Computed values

PBEsol predicts that a neutral S vacancy (next to 1 Sn and 2 Ta) in a sheet of TiSn2TaS8 (36-atom cell) has a density of states within about 0.4 eV of the Fermi level of 0.279 states/eV per atom.

PBEsol predicts that a B_C center (site 2 of 2) in Ti₄AgC₃ [P6₃/mmc, No. 194] (5.56% B) has a density of states within about 0.4 eV of the Fermi level of 0.472 states/eV per atom.

r²SCAN predicts that a V_Pd× center (9-fold site) in Pd₃Se [P1, No. 1] (32-atom cell) has a density of states within about 0.4 eV of the Fermi level of 0.489 states/eV per atom.

HSE06 predicts that a Pb_Ti center in B27-TiB (6.25% Pb) has a density of states within about 0.4 eV of the Fermi level of 0.311 states/eV per atom.

HSE06 predicts that Mg₄In₂N [I4₁/amd, No. 141] has a density of states within about 0.4 eV of the Fermi level of 0.130 states/eV per atom.

r²SCAN gives a W_Ti center (site 1 of 4) in Ti₈CN₄ [P4̄m2, No. 115] (1 in 16) a density of states within about 0.4 eV of the Fermi level of 0.531 states/eV per atom.

PBEsol predicts that an Y_Hf center in Hf₂Cr₃Si [P6₃/mmc, No. 194] (8.33% Y) has a density of states within about 0.4 eV of the Fermi level of 0.920 states/eV per atom.

r²SCAN predicts that a Zn_Pd center in CaPd₂Au₄ [I4/mmm, No. 139] (1 in 8) has a density of states within about 0.4 eV of the Fermi level of 0.288 states/eV per atom.

HSE06 gives MgYAl₄ [P3̄m1, No. 164] a density of states within about 0.4 eV of the Fermi level of 0.387 states/eV per atom.

r²SCAN gives a V_Co× center in CoAg₄Al₃ [R3m, No. 160] (32-atom cell) a density of states within about 0.4 eV of the Fermi level of 0.346 states/eV per atom, a spin polarisation near the Fermi level of -2.80 %, a net spin moment of the cell of 1.815 μB and a largest spin moment on one atom of 0.606 μB.

PBEsol predicts that a V_In× center (next to 3 N) in In₅N₂PAs₂ [Imm2, No. 44] (30-atom cell) has a density of states within about 0.4 eV of the Fermi level of 0.328 states/eV per atom.

HISS predicts that Ca₃Cu₄Ga₄ [I4̄3m, No. 217] has a density of states within about 0.4 eV of the Fermi level of 0.343 states/eV per atom.

r2SCAN+SOC predicts that Pt₅Ag₆ [C2/m, No. 12] has a density of states within about 0.4 eV of the Fermi level of 0.493 states/eV per atom.

PBEsol predicts that a V_Pd× center (site 5 of 5) in TiPd₁₄Sn [P4/mmm, No. 123] (32-atom cell) has a density of states within about 0.4 eV of the Fermi level of 0.987 states/eV per atom.

AM05 predicts that a Cuᵢ× center in WP₂ [C2/m, No. 12] (36-atom cell) (remark: doubtful: the average over energy may be far from the value at the Fermi level itself, and can even change the other way) has a density of states within about 0.4 eV of the Fermi level of 0.298 states/eV per atom.

PBEsol predicts that SrMg9Pd3 [P-1] has a density of states within about 0.4 eV of the Fermi level of 0.452 states/eV per atom.

optB88-vdW predicts that ordered Hf₀.₂₅Zr₀.₇₅Bi [Pmmn, No. 59] has a density of states within about 0.4 eV of the Fermi level of 0.596 states/eV per atom.

PBEsol gives a V_Ge× center in BaPtIrGe₂ [I4̄m2, No. 119] (25-atom cell) a density of states within about 0.4 eV of the Fermi level of 0.382 states/eV per atom.

PBEsol gives an Al_Ge center (next to 6 Cu and 3 Rh) in CuRhGe [P6̄2m, No. 189] (1 in 9) (remark: doubtful: it relaxed to a cell whose proportions differ from the given one's by over 8%) a density of states within about 0.4 eV of the Fermi level of 0.351 states/eV per atom.

LDA predicts that ordered Sn₀.₅Ge₀.₂Si₀.₃ [Imm2, No. 44] has a density of states within about 0.4 eV of the Fermi level of 0.118 states/eV per atom.

HSE06 gives a v_Nb× center in NbV₂ [Fd3̄m, No. 227] (24-atom cell) (remark: doubtful: the average over energy may be far from the value at the Fermi level itself, and can even change the other way) a density of states within about 0.4 eV of the Fermi level of 0.840 states/eV per atom.

r2SCAN+SOC predicts that a Te_Se center in PtBi₂Se [R3̄m, No. 166] (1 in 7) has a density of states within about 0.4 eV of the Fermi level of 0.498 states/eV per atom.

PBEsol gives a V_Sn× center in MgAgSn [I4/mmm, No. 139] (30-atom cell) a density of states within about 0.4 eV of the Fermi level of 0.383 states/eV per atom.

MN15-L predicts that a V_Ag× center in Ba₃MgAg₂ [P4/mmm, No. 123] (24-atom cell) has a density of states within about 0.4 eV of the Fermi level of 1.045 states/eV per atom.